First-principles data

With r²SCAN ΔSCF on r²SCAN+rVV10 geometries, we obtain for a surface Ta atom (bonded to 5 N and H, and to C of the adsorbate; 0.7 Å below the adsorbate-free surface's top heavy atom) beside intact adsorbed SiMe3(NHSiMe3) on distorted cubic TaN(100) without adsorbates (adsorbed at a surface density of 0.65 × 10¹⁴ per cm²) (remark: its lab check passed, but had no case like this; the thin slab distorts; the surface is metastable, as it has a lower form; the slab is probably too thin, so it may be 0.4 eV off; at best metastable, as a reacted form is lower) a ΔBE(Ta 4f7/2) vs. the substrate peak of -0.17 eV, a Ta 4f7/2 XPS shift due to initial-state effects, measured from the substrate's own peak of -0.26 eV and a core-hole screening contribution to the Ta 4f7/2 BE shift relative to the substrate signal of 0.09 eV.